Calculated properties

| Compound | System | Functional | Remark | Result |
|---|---|---|---|---|
| C2H2 adsorbed on hydroxylated α-Al2O3(0001), with 15.3 bridging OH per nm² | coverage 0.73 per nm², intact | r2SCAN+rVV10 | - | distortion energy of the surface on adsorption 0.02 eV; energy cost of distorting the adsorbate from its free geometry to its adsorbed geometry 0.01 eV; interaction term of the adsorption energy, with adsorbate and surface in their deformed geometries -0.38 eV; nonlocal vdW term of the adsorption energy -0.12 eV; ΔZPE of adsorption 0.03 eV; highest harmonic wavenumber of the adsorbate 3474 cm-1 |
| amorphous InGaZnO4 with a low mass density of 5.24 g cm⁻³ | O atom (neighbours Ga at 2.02 Å (which has 5 O), Ga at 2.08 Å (4 O), In at 2.14 Å (4 O), In at 2.24 Å (5 O)), defect-free, quenched sample 3, 1 eV broadening, energy scale calibrated to ZnO's measured peak | LAK with a full core hole on r2SCAN geometries | not checked against measurements; a learned potential made the glass | O K-edge absorption intensity at the top of peak 1 of 4 (as a cross section) 1.27 Mb; O K-edge XAS intensity at the top of peak 2 of 4 (as a cross section) 0.68 Mb; O K-edge XAS peak height (absolute cross section, 3rd of 4 peaks) 0.49 Mb; O K-edge NEXAFS peak height (absolute cross section, 4th of 4 peaks) 0.36 Mb |